Calculated properties

cadmium iodide CdI₂, substitutional gallium on the cadmium site (Ga_Cd) in a sheet, 1-in-12 replacement
functional: DFT (PBE)
substitution energy: 0.94 eV